DFT results

cubic perovskite AlYO3 (#221) by r2SCAN => reciprocal of the direction-averaged inverse hole effective mass 0.756 m0, Voigt–Reuss–Hill shear modulus 154.4 GPa, Young's modulus (Voigt–Reuss–Hill average) 376.0 GPa, elastic tensor component C11 408.9 GPa, elastic tensor component C12 128.2 GPa
La2Ti2O7 (lanthanum titanium oxide) (#36), -2.25% biaxial strain in the (001) plane, other dimensions held by PBE => reciprocal of the direction-averaged inverse hole effective mass 2.857 m0, total energy per atom referenced to zero strain 15.39 meV per atom, direction-averaged in-plane stress σ_ip (positive for tension) -8.520 GPa
ordered Sn0.5Ge0.5O2 (#14) by PBE => reciprocal of the direction-averaged inverse hole effective mass 1.508 m0
Mg2Br3F, two-dimensional structure by rev-vdW-DF2 => reciprocal of the direction-averaged inverse hole effective mass 0.631 m0
KCuTiN2 (potassium copper titanium nitride) (#115) by PBEsol => reciprocal of the direction-averaged inverse hole effective mass 1.512 m0
Zr3Se2S4 (#2), +1% biaxial strain in the (001) plane, other dimensions held by PBE+D3(BJ) => reciprocal of the direction-averaged inverse hole effective mass 0.543 m0, total energy per atom referenced to zero strain 1.701 meV per atom, direction-averaged in-plane stress σ_ip (positive for tension) 1.469 GPa
InGaAl2O6 (indium gallium aluminum oxide) (#146) by PBEsol (remark: doubtful) => reciprocal of the direction-averaged inverse hole effective mass 1.637 m0
K3Cl2I (P-6m2), at 2 GPa by PBEsol => reciprocal of the direction-averaged inverse hole effective mass 0.861 m0
TiPbO2Te (#99) by PBEsol => reciprocal of the direction-averaged inverse hole effective mass 0.480 m0, Voigt–Reuss–Hill shear modulus 35.67 GPa, Young's modulus (Voigt–Reuss–Hill average) 95.17 GPa, elastic tensor component C11 188.8 GPa, elastic tensor component C12 70.33 GPa
α-AlPO4 by LAK (remark: doubtful) => reciprocal of the direction-averaged inverse hole effective mass 3.852 m0
ordered GaP0.5As0.5 (#156) by r2SCAN+rVV10 => reciprocal of the direction-averaged inverse hole effective mass 0.187 m0
ordered Cd0.5Zn0.5Te (#156), -0.75% biaxial strain in the (0001) plane by PBE => reciprocal of the direction-averaged inverse hole effective mass 0.176 m0, total energy per atom referenced to zero strain 1.027 meV per atom, direction-averaged in-plane stress σ_ip (positive for tension) -0.574 GPa